{"formula": "AgNiAuF6", "sg": "P-31c", "xc": "r2SCAN+U", "mean Bader basin volume V_Bader of Ag [Å³]": 18.7, "mean Bader basin volume V_Bader of Ni [Å³]": 8.9, "mean Bader basin volume V_Bader of Au [Å³]": 16.3, "mean Bader basin volume V_Bader of F [Å³]": 14.0}
{"formula": "monoclinic Pd4Pt2Zn", "sg": "C2/m, monoclinic", "xc": "DFT-r2SCAN", "mean Bader basin volume V_Bader of Pd [Å³]": 14.8, "mean Bader basin volume V_Bader of Pt [Å³]": 16.6, "mean Bader basin volume V_Bader of Zn [Å³]": 10.8}